4H-carborundum (#186), complex of a substitutional Be impurity at the Si site and a substitutional F impurity at the C site, 4H polytype, charge 0, spin 1/2, on the hexagonal site of Si and the quasi-cubic site of C, about C1 symmetry, nucleus: F with 2 Si at 1.85 Å, part of the defect, 2.58 Å from the atom with the most spin | HSE06 (remark: this charge is never the stable one; in a test radical the isotropic part was over 25% off the all-electron value) | principal ¹⁹F hyperfine value (smallest in size) 1382 MHz | principal ¹⁹F hyperfine value (middle in size) 1389 MHz | principal ¹⁹F hyperfine value (largest in size) 1561 MHz | core-polarization part of the isotropic ¹⁹F hyperfine coupling -8.68 MHz
theta-aluminium oxide, complex of a substitutional F impurity at the O site and a substitutional F impurity at the O site, charge -1, spin 1/2, on the O site with 3 Al at a mean 1.83 Å and the O site with 3 Al at a mean 1.79 Å, about C1 symmetry, nucleus: F with 3 Al at 1.96 to 2.02 Å and 1 F at 2.14 Å, part of the defect, 1.98 Å from the atom with the most spin | HSE06 (remark: in a test radical the isotropic part was over 25% off the all-electron value) | principal ¹⁹F hyperfine value (smallest in size) 146 MHz | principal ¹⁹F hyperfine value (middle in size) 150 MHz | principal ¹⁹F hyperfine value (largest in size) 216 MHz | core-polarization part of the isotropic ¹⁹F hyperfine coupling -11.4 MHz